Computed values

[r²SCAN on HSE06 geometries] cubic BN, C replacing B complexed with Mg replacing B, charge -1, spin 1/2, about C1 symmetry, nucleus: B with 4 N at 1.56 to 1.57 Å, 2.35 Å from the atom with the most spin (remark: this charge is never the stable one; in a test radical the isotropic part was over 25% off the all-electron value): isotropic ¹¹B hyperfine coupling constant = 18.9 MHz, ¹¹B anisotropic hyperfine constant b (A∥ = a + 2b) = 1.15 MHz